1. a-SiO_x with x = 1.75 (simulation cell: Si40O70), reaction Si-O + HBr → Si-Br + H-O of one molecule with one Si-O bond, at one Si–O bond (1.63 Å) chosen for its low-lying transition state, where the attacked Si has 3 O and 1 Si neighbors and the leaving O has 2 Si neighbors and a bond angle of 129°: PBE0-D3(BJ) on r2SCAN+rVV10 geometries (remark: not checked against measurements; the glass is a bond-switching model) pre-reactive complex energy relative to the separated reactants (free molecule and empty glass) -0.44 eV
2. carbon-doped oxide (SiCOH) with one CH3 per Si (amorphous Si22C22O33H66 model), reaction Si-O + CH3OH → Si-OCH3 + H-O of one molecule with one Si-O bond, for one representative 1.63 Å Si–O bond, attacked Si coordinated by 3 O and 1 C, leaving O by 2 Si, Si–O–Si angle 148°: rev-vdW-DF2 on r2SCAN+rVV10 geometries (remark: not checked against measurements; the glass is a bond-switching model) pre-reactive complex energy relative to the separated reactants (free molecule and empty glass) -0.25 eV
3. P2O5-SiO2 glass with an atomic ratio Si:P of 8:1 (model composition Si32P4O74), reaction Si-O + CH3OH → Si-OCH3 + H-O of one molecule with one Si-O bond, attack on Si bonded to 4 O, cleaving one typical 1.61 Å bond to O that bridges 2 Si at 162°: r2SCAN+rVV10 (remark: not checked against measurements; the glass is a bond-switching model) pre-reactive complex energy relative to the separated reactants (free molecule and empty glass) -0.53 eV
4. BPSG oxide with atomic ratios B/Si = 3/14 and P/Si = 2/14 (simulation cell Si28B6P4O75), reaction Si-O + HCl → Si-Cl + H-O of one molecule with one Si-O bond, attack on Si bonded to 4 O, cleaving one typical 1.61 Å bond to O that bridges 2 Si at 150°: rev-vdW-DF2 on r2SCAN+rVV10 geometries (remark: not checked against measurements; the glass is a bond-switching model) pre-reactive complex energy relative to the separated reactants (free molecule and empty glass) -0.33 eV